ZrPdSi (P31m), Al substituting for Si (next to 6 Pd and 3 Zr), 1 in 9 by PBEsol => substitutional energy 0.7 eV